Calculations on K2S2O3 (Pnma) with DFT-HSE06 yield a computed least direct gap of 5.44 eV.